Computed values

We ran r2SCAN+rVV10 on the SiO2 (110) (I-42d)/GaF3 (01-12) (R-3c) interface, fit 2 and found that its work of separation is 2.21 J m⁻², its minimum interfacial distance is 1.64 Å and its interface dipole Δ is -0.457 eV.

We ran r2SCAN+rVV10 on the SrH2 (011) (Pnma)/LaAsTe (001) (Pnma) interface, fit 3 and found that its work of separation is 1.15 J m⁻², its minimum interfacial distance is 2.21 Å and its interface dipole Δ is -0.397 eV.

When Sr(111) on TaN-ended Ta2N(10−11) (ε-Fe2N structure) is calculated with r2SCAN+rVV10, the work of separation is 1.81 J m⁻², the work of adhesion (capped at twice the metal surface energy) is 0.859 J m⁻², the contact angle is 0 ° and the separation between the metal and substrate slabs is 2.09 Å.

We ran r2SCAN+rVV10 on the MgO (100) (Fm-3m)/HoNiSb (100) (F-43m) interface and found that its work of separation is 0.810 J m⁻², its minimum interfacial distance is 2.00 Å and its interface dipole Δ is -1.39 eV.

We ran r2SCAN+rVV10 on the Zr (10-10) (P63/mmc)/PtSi (101) (Pnma) interface and found that its work of separation is 4.23 J m⁻², its minimum interfacial distance is 2.63 Å and its contact potential difference Φ(Zr) − Φ(PtSi) is -1.31 eV.

We ran r2SCAN+rVV10 on the Ag (111) (Fm-3m)/Zr3GeO8 (001) (I-42m) interface, fit 2 (remark: this method failed a lab check: work of separation) and found that its work of separation is 0.707 J m⁻².

When Au (001) bonded to Nb2O5 (111) (B-type pentoxide type) is calculated with r2SCAN+rVV10 (remark: this method failed a lab check: a work of adhesion's change between two substrates), the work of separation is 0.590 J m⁻², the work of adhesion (capped at twice the metal surface energy) is 0.585 J m⁻² and the contact angle is 125 °.

We ran r2SCAN+rVV10 on the Nb2O5 (100) (C2/c)/LaRhO3 (110) (Pnma) interface and found that its work of separation is 2.21 J m⁻², its minimum interfacial distance is 1.97 Å and its interface dipole Δ is 2.75 eV.